Computed values

r²SCAN+rVV10 predicts that the reaction O-H* + O-BH2* → (O)2BH* + H2 (later ligand exchange; following O-H* + BH3 → O-BH2* + H2; the grafted B is bonded to one O and one OH of the surface) on amorphous SiO2 with 4.1 OH per nm² (1.45 nm² cell) (remark: one patch of a glass that a learned potential made) has an E_HOMO (slab, vs. vacuum, after reaction, any gas product removed) of -8.12 eV, an E_LUMO of the reacted slab vs. vacuum (any gas-phase product removed) of -1.75 eV and a shift in the cell's dipole toward the vacuum after the step and purge of any gaseous product, referenced to the pre-step surface of 0.14 e Å.
r²SCAN+rVV10 gives the etch step (*Ge)2(*GeH)Ge• + CH3F(g) → (*Ge)2(*GeH)GeF + CH3(g) (the dangling bond taking F from CH3F) on Ge(100)-(2×1), with one H on each dimer atom (1.28 nm² cell) (remark: its k-points omit Γ, so the gap may be too wide) a vacuum-aligned HOMO level of the starting slab of -4.93 eV, an E_LUMO − E_vac of the slab before reaction of -4.18 eV and a highest occupied eigenvalue of the reacted slab, referenced to the vacuum level, with no gas-phase products present of -5.22 eV.
r²SCAN+rVV10 gives the reaction N-H* + ZrCl4 → N-ZrCl3* + HCl (first ligand exchange) on (10-10) surface of AlN with one NH2 group on each outermost aluminum atom and one hydrogen atom on each outermost nitrogen atom (simulation box cross-sectional area: 0.93 nm2) a vacuum-referenced highest occupied level of the unreacted slab of -5.28 eV and a vacuum-referenced LUMO level of the slab prior to the reaction of -1.14 eV.
r²SCAN+rVV10 predicts that the etch step (*Si)2(*SiBr)SiBr + MeOH(g) → (*Si)2(*SiBr)Si(OCH3) + HBr(g) (MeOH replacing Br) on dimerized Si(100)-(2×1) with one terminal Si-Br bond per dimer atom (simulation box with 1.18 nm² in-plane area) (remark: its k-points omit Γ, so the gap may be too wide) has a vacuum-aligned HOMO level of the starting slab of -5.95 eV, an E_LUMO − E_vac of the slab before reaction of -4.47 eV, a highest occupied eigenvalue of the reacted slab, referenced to the vacuum level, with no gas-phase products present of -5.72 eV and an E_LUMO − E_vac of the slab (after the step, any gaseous product desorbed) of -4.24 eV.